First-principles data

crystal, symmetry, case, method, remark, result
ordered Mg0.75Cd0.25Te, P-43m, "Mg-site Sb, ordered alloy, under the most favorable growth conditions for the defect, Δμ_Sb = 0 eV and Δμ_Mg = -1.83 eV relative to the elemental phases", r2SCAN+rVV10 with HSE06 band edges, not checked against measurements, formation energy with Fermi level in mid gap 1.34 eV
MgF2 (110) surface, -, "reaction Mg(OH)* + F* → Mg vacancy + MgF(OH)(g) at a top Mg atom (originally bonded to 5 F), surface area of 1.58 nm² per cell", r2SCAN+rVV10, not checked against measurements, desorption energy of the etch product 6.29 eV
amorphous phase of In-Ga-Zn-O with 4:1:1 cation stoichiometry, -, "O atom (bonded to 2 In and 1 Ga at 1.84 to 2.13 Å), defect-free quenched configuration #7", DFT-r2SCAN, such values missed their lab check; a learned potential made the glass, quadrupole coupling C_Q of ¹⁷O 5.43 MHz; field-gradient asymmetry η 0.60
gas-phase ion-pair formation e⁻ + Sb(SiMe3)Cl2 → SbCl2⁻ + SiMe3⁺ + e⁻, -, -, ωB97M-V//ωB97X-D3(BJ), not checked against measurements; a ground state's spin is unsure, thermochemical threshold energy at 0 K 6.77 eV